[r2SCAN meta-GGA] amorphous InGaZnO4 of low density (5.53 g/cm³), O atom (bonded to 2 In and 1 Zn; 3.54 Å from the defect) at interstitial H (charge -1; as a hydroxyl; nearest metals Ga at 2.6 Å, Ga at 2.7 Å, Zn at 2.8 Å, In at 2.9 Å and In at 3.0 Å) (remark: not checked against measurements; a learned potential made the glass; metals trap two of the electrons, and in HSE06 such forms are almost never as stable as charge +1; includes a lasting rearrangement of the glass; without the cell's charged background, about 0.2 eV higher per unit of positive charge; with the core hole its sign may differ): ΔE_B(O 1s, initial state) with respect to the pristine-film O average = -0.35 eV, initial-state contribution to the O 1s binding energy shift, referenced to the same atom with no defect present = -0.43 eV